Computed values

zirconium nitride bromide (ZrNBr), free-standing 2D crystal, two layers, parallel, Br over Zr by PBE+D3(BJ) → lattice constant a 3.626 Å, mean nearest-neighbor separation 2.386 Å, thickness between the outermost atoms 16.32 Å, interlayer separation d (center to center) 9.756 Å
tungsten(IV) sulfide (WS<sub>2</sub>), free-standing 2D crystal, two layers, turned 180°, S over S by PBE+D3(BJ) → lattice constant a 3.157 Å, mean nearest-neighbor separation 2.409 Å, thickness between the outermost atoms 9.793 Å, interlayer separation d (center to center) 6.641 Å
Sn (P6/mmm) by r2SCAN → lattice constant a 3.246 Å, c 3.021 Å, volumetric mass density 7.152 g/cc, mean nearest-neighbor separation 3.021 Å, average distance d<sub>avg</sub> from Sn to the 8 nearest atoms 3.189 Å [measured: Sn (β (white), I41/amd): density 7290 kg/m³ (293 K)]
ordered Sn<sub>0.5</sub>Ge<sub>0.5</sub>Te (Cm, #8) by PBE → lattice constant a 7.838 Å, b lattice parameter 4.368 Å, c 14.66 Å, volumetric mass density 6.028 g/cc, mean nearest-neighbor separation 2.934 Å, ∠(a, c) of the conventional cell 101.5 degrees